Simulation summary

We ran r2SCAN+rVV10 on an antiparallel HfS2/ZrS2 heterobilayer with AbC BaC stacking (HfS2 on top) (stacking listed bottom to top, anions in uppercase, layers strained to a common in-plane lattice constant) (remark: not checked against measurements) and found that its zone-center VBM energy with the top-side vacuum level set to zero is -6.752 eV, its share of the VBM partial charge density in layer 1 from the bottom is 51 %, its share of the VBM partial charge density in layer 2 from the bottom is 49 %, its conduction band edge at M with respect to the vacuum level above the slab is -5.340 eV, its layer 1 character of the conduction-band minimum (bottom layer = 1) is 99 % and its layer 2 character of the conduction-band minimum (bottom layer = 1) is 1 %. We ran r2SCAN+rVV10 on a parallel bilayer of H-WTe2 on H-MoTe2 in AbA BcB stacking (stacking listed bottom to top, anions in uppercase, layers strained to a common in-plane lattice constant) (remark: not checked against measurements) and found that its energy of the valence band top at K measured from the vacuum level above is -4.878 eV, its share of the VBM partial charge density in layer 1 from the bottom is 1 %, its share of the VBM partial charge density in layer 2 from the bottom is 99 %, its E_CBM(K) − E_vac (top side) is -3.912 eV, its layer 1 character of the conduction-band minimum (bottom layer = 1) is 100 % and its layer 2 character of the conduction-band minimum (bottom layer = 1) is 0.00 %.